Compound	Symmetry	System	experiment	Method	Remark	Result
Pt₂ZrSi₂	P4/nmm	neutral Siᵢ center, 40 atoms per supercell, pure elements as reference	-	PBEsol	-	formation energy 3.07 eV
D019 MoCo3	P63/mmc	Re substituting for Mo, 1 in 6	-	PBEsol	-	lattice constant a 5.035 Å; lattice constant c 4.028 Å; mean distance from the doped site to its 12 nearest neighbours 2.501 Å; change in volume per atom -0.232 %
Cu₂NiBa(11-20) slab	R-3m	8.3 Å thick film	-	BLYP	-	theoretical band gap 0.00 eV
CuNi₄	I4/m	-	-	r2SCAN	doubtful: it includes the strain energy of another functional's geometry	formation energy 0.04 eV/atom
CdRaSbF	P4/nmm	neutral Ra_Cd center, 32 atoms per supercell, pure elements as reference	-	HSE06	doubtful: it includes the strain energy of another functional's geometry	formation energy 1.14 eV
chalcopyrite CuInSe2	I-42d	Fe substituting for Cu, 25% Fe	undoped CuInSe2 (chalcopyrite, I-42d): band gap 1.02 eV (approximate)	sX-LDA	doubtful: the moment doesn't fit the electron count, so bands are partly filled on this k-mesh	theoretical widest gap near the Fermi level 0.792 eV; theoretical gap between filled and empty levels 0.000 eV; net spin moment of the cell 3.75 μB; largest spin moment on one atom 3.802 μB
NbZr₄CN₄	R-3m	neutral Nb_Zr center (next to 6 N), 30 atoms per supercell, pure elements as reference	-	HSE06	doubtful: it includes the strain energy of another functional's geometry	formation energy 1.27 eV
PdNi	P3m1	(11-20) surface, 5.3 Å film	-	HSE06	-	theoretical band gap 0.00 eV
GaZnAu₄Sc₂	R-3m	-	-	r²SCAN+SOC	doubtful: it includes the strain energy of another functional's geometry	formation energy -0.66 eV/atom
Au₃Mg₄As(10-10) slab	R-3m	4.0 Å thick film	-	PET-MAD-S 1.6 (machine-learned potential)	-	surface energy 0.86 J/m2
Cu₄AgU	F-43m	Hf_U center, 1 of 4 replaced	-	HSE06	not the ground state; doubtful: the cells may be in different spin or electronic states, so their differences needn't come from the stated change	density of states within about 0.4 eV of the Fermi level 0.374 states/eV per atom; spin polarisation near the Fermi level 3.94 %
AlYMgGe₂(11-20) slab	P3m1	8.5 Å thick film	-	HISS	-	theoretical smallest direct gap 0.879 eV
ReUB₄(0 1 0) slab	Cmmm	13.9 Å thick film	-	rVV10+SOC	-	density of states within about 0.2 eV of the Fermi level 0.788 states/eV per atom
ordered Sn₀.₂Si₀.₈C	Cm	P_C center (site 2 of 5), 1 of 15 replaced	-	PBEsol	-	substitution energy 1.34 eV
ordered Ga₀.₈₇₅Al₀.₁₂₅P	Cm	neutral V_P center (site 1 of 8), supercell of 32 atoms	-	HSE06	-	theoretical widest gap near the Fermi level 0.395 eV; theoretical gap between filled and empty levels 0.000 eV
Ge₂Si₅	I-4m2	neutral V_Ge center (site 1 of 2), Ge-rich case, periodic cell with 70 atoms	-	LDA	doubtful: it includes the strain energy of another functional's geometry	formation energy 3.50 eV